Calculated properties

Crystal & Symmetry & Theory & Remark & Result \\
\hline
intermetallic BaCaAuAg & F-43m & HISS & - & C$_{44}$ 5.77 GPa; Poisson's ratio ν$_H$ in the Hill approximation 0.373; aggregate compressional wave velocity V$_P$ 2.531 km s⁻¹; transverse sound velocity v$_t$ of the polycrystalline aggregate 1.141 km s⁻¹; elastic-constant Debye temperature T$_D$ 123.0 K \\
Mg$_3$BN$_3$ & P4/mmm & PET-MAD-S 1.6 (machine-learned potential) & - & C$_{44}$ 18.08 GPa; Poisson's ratio ν$_H$ in the Hill approximation 0.315; aggregate compressional wave velocity V$_P$ 8.151 km s⁻¹; transverse sound velocity v$_t$ of the polycrystalline aggregate 4.239 km s⁻¹; elastic-constant Debye temperature T$_D$ 640.9 K \\
V2Cr3 & I4/mmm & MACE-MPA-0 (machine-learned potential) & - & C$_{44}$ 69.40 GPa; Poisson's ratio ν$_H$ in the Hill approximation 0.324; aggregate compressional wave velocity V$_P$ 7.331 km s⁻¹; transverse sound velocity v$_t$ of the polycrystalline aggregate 3.740 km s⁻¹; elastic-constant Debye temperature T$_D$ 539.3 K \\
magnesium cadmium zinc sulfide MgCdZn$_2$S$_4$ & R3m & SevenNet-l3i5 (machine-learned potential) & - & C$_{44}$ 18.00 GPa; Poisson's ratio ν$_H$ in the Hill approximation 0.345; aggregate compressional wave velocity V$_P$ 4.939 km s⁻¹; transverse sound velocity v$_t$ of the polycrystalline aggregate 2.401 km s⁻¹; elastic-constant Debye temperature T$_D$ 285.0 K \\
strontium indium iron fluoride SrInFeF$_6$ & P3m1 & SevenNet-0 (machine-learned potential) & - & C$_{44}$ 4.23 GPa; Poisson's ratio ν$_H$ in the Hill approximation 0.410 \\
lithium copper selenide LiCuSe & F-43m & DFT-PBEsol & - & C$_{44}$ 41.01 GPa; Poisson's ratio ν$_H$ in the Hill approximation 0.279; aggregate compressional wave velocity V$_P$ 4.592 km s⁻¹; transverse sound velocity v$_t$ of the polycrystalline aggregate 2.544 km s⁻¹; elastic-constant Debye temperature T$_D$ 335.5 K \\
francium cadmium chloride FrCdCl$_3$ & Pm-3m & SG4 & - & C$_{44}$ 13.99 GPa; Poisson's ratio ν$_H$ in the Hill approximation 0.294; aggregate compressional wave velocity V$_P$ 3.296 km s⁻¹; transverse sound velocity v$_t$ of the polycrystalline aggregate 1.782 km s⁻¹; elastic-constant Debye temperature T$_D$ 193.0 K \\
zirconium tantalum carbide ZrTaC & R3m & SevenNet-l3i5 (machine-learned potential) & - & C$_{44}$ 39.28 GPa; Poisson's ratio ν$_H$ in the Hill approximation 0.346; aggregate compressional wave velocity V$_P$ 4.998 km s⁻¹; transverse sound velocity v$_t$ of the polycrystalline aggregate 2.428 km s⁻¹; elastic-constant Debye temperature T$_D$ 324.6 K \\
Zn$_6$HgS$_6$Se & R3m & Stillinger-Weber (force field) & - & C$_{44}$ 22.39 GPa; Poisson's ratio ν$_H$ in the Hill approximation 0.357; aggregate compressional wave velocity V$_P$ 4.853 km s⁻¹; transverse sound velocity v$_t$ of the polycrystalline aggregate 2.288 km s⁻¹; elastic-constant Debye temperature T$_D$ 278.2 K \\
tin lead silicide SnPbSi & P-3m1 & MACE-MPA-0 (machine-learned potential) & - & C$_{44}$ 10.84 GPa; Poisson's ratio ν$_H$ in the Hill approximation 0.400; aggregate compressional wave velocity V$_P$ 2.906 km s⁻¹; transverse sound velocity v$_t$ of the polycrystalline aggregate 1.185 km s⁻¹; elastic-constant Debye temperature T$_D$ 126.5 K \\
rhombohedral CsIrS₂ & R3m & PET-OMAD-S (machine-learned potential) & - & C$_{44}$ 31.85 GPa; Poisson's ratio ν$_H$ in the Hill approximation 0.267; aggregate compressional wave velocity V$_P$ 4.179 km s⁻¹; transverse sound velocity v$_t$ of the polycrystalline aggregate 2.356 km s⁻¹; elastic-constant Debye temperature T$_D$ 279.5 K \\
intermetallic BaSrSn & P4/nmm & PET-OMat-S (machine-learned potential) & - & C$_{44}$ 9.83 GPa; Poisson's ratio ν$_H$ in the Hill approximation 0.251; aggregate compressional wave velocity V$_P$ 2.885 km s⁻¹; transverse sound velocity v$_t$ of the polycrystalline aggregate 1.663 km s⁻¹; elastic-constant Debye temperature T$_D$ 156.6 K \\
intermetallic FeBi$_2$ & I4/mcm & hybrid DFT (HSE06) & doubtful & C$_{44}$ 13.51 GPa; Poisson's ratio ν$_H$ in the Hill approximation 0.368; aggregate compressional wave velocity V$_P$ 2.716 km s⁻¹; transverse sound velocity v$_t$ of the polycrystalline aggregate 1.241 km s⁻¹; elastic-constant Debye temperature T$_D$ 143.7 K \\
intermetallic TiHfZr$_2$ & P4/mmm & PET-OMat-S (machine-learned potential) & - & C$_{44}$ 31.10 GPa; Poisson's ratio ν$_H$ in the Hill approximation 0.350; aggregate compressional wave velocity V$_P$ 3.882 km s⁻¹; transverse sound velocity v$_t$ of the polycrystalline aggregate 1.865 km s⁻¹; elastic-constant Debye temperature T$_D$ 224.6 K \\
GaAl$_2$P$_2$Sb & I-4m2 & PET-MAD-S 1.6+D3(BJ) (machine-learned potential) & - & C$_{44}$ 51.71 GPa; Poisson's ratio ν$_H$ in the Hill approximation 0.267; Vickers hardness (empirical model) 5.836 GPa; aggregate compressional wave velocity V$_P$ 5.709 km s⁻¹; transverse sound velocity v$_t$ of the polycrystalline aggregate 3.218 km s⁻¹; elastic-constant Debye temperature T$_D$ 375.9 K \\
Fe$_6$BSi$_2$ & P-62m & MACE-MPA-0 (machine-learned potential) & - & C$_{44}$ 126.0 GPa; highest phonon frequency at q = 0 for the cell used in the calculation 477.2 cm⁻¹; Poisson's ratio ν$_H$ in the Hill approximation 0.310; aggregate compressional wave velocity V$_P$ 6.468 km s⁻¹; transverse sound velocity v$_t$ of the polycrystalline aggregate 3.396 km s⁻¹; elastic-constant Debye temperature T$_D$ 517.4 K \\
CsInI2 & R-3m & PET-MAD-S 1.6 (machine-learned potential) & - & C$_{44}$ 10.05 GPa; Poisson's ratio ν$_H$ in the Hill approximation 0.290; aggregate compressional wave velocity V$_P$ 2.041 km s⁻¹; transverse sound velocity v$_t$ of the polycrystalline aggregate 1.109 km s⁻¹; elastic-constant Debye temperature T$_D$ 100.4 K \\
intermetallic VFeBi & P6$_3$/mmc & HSE12 & doubtful: the cell isn't fully relaxed & C$_{44}$ 19.35 GPa; maximum site-projected spin moment 2.970 μ_B \\
TiTaMo2 & F-43m & BEEF-vdW & - & C$_{44}$ 57.53 GPa; Poisson's ratio ν$_H$ in the Hill approximation 0.353; aggregate compressional wave velocity V$_P$ 5.195 km s⁻¹; transverse sound velocity v$_t$ of the polycrystalline aggregate 2.473 km s⁻¹; elastic-constant Debye temperature T$_D$ 325.6 K \\
molybdenum tantalum niobium carbide MoTa$_3$Nb$_2$C$_3$ & P3m1 & PET-OMat-S (machine-learned potential) & - & C$_{44}$ 79.13 GPa; Poisson's ratio ν$_H$ in the Hill approximation 0.305; aggregate compressional wave velocity V$_P$ 5.676 km s⁻¹; transverse sound velocity v$_t$ of the polycrystalline aggregate 3.005 km s⁻¹; elastic-constant Debye temperature T$_D$ 416.6 K \\
intermetallic MgRhCuSn & F-43m & DFT-PBEsol & - & C$_{44}$ 75.33 GPa; orientationally averaged unscreened plasma frequency 6.701 eV; ρ × λ (directional average) 8.987 10⁻¹⁶ Ω m²; Poisson's ratio ν$_H$ in the Hill approximation 0.374 \\
MgCdSeTe & R3m & PET-OMAD-S (machine-learned potential) & - & C$_{44}$ 10.74 GPa; Poisson's ratio ν$_H$ in the Hill approximation 0.363; aggregate compressional wave velocity V$_P$ 3.495 km s⁻¹; transverse sound velocity v$_t$ of the polycrystalline aggregate 1.622 km s⁻¹; elastic-constant Debye temperature T$_D$ 174.5 K \\
Cd$_5$OTe$_4$ & I-4m2 & SevenNet-l3i5 (machine-learned potential) & - & C$_{44}$ 16.57 GPa; Poisson's ratio ν$_H$ in the Hill approximation 0.362; aggregate compressional wave velocity V$_P$ 3.149 km s⁻¹; transverse sound velocity v$_t$ of the polycrystalline aggregate 1.464 km s⁻¹; elastic-constant Debye temperature T$_D$ 155.6 K \\
gallium aluminum antimonide Ga$_3$Al$_4$Sb$_7$ & R3m & PET-MAD-S 1.6+D3(BJ) (machine-learned potential) & - & C$_{44}$ 23.11 GPa; Poisson's ratio ν$_H$ in the Hill approximation 0.280; Vickers hardness (empirical model) 4.055 GPa; aggregate compressional wave velocity V$_P$ 4.273 km s⁻¹; transverse sound velocity v$_t$ of the polycrystalline aggregate 2.361 km s⁻¹; elastic-constant Debye temperature T$_D$ 255.6 K \\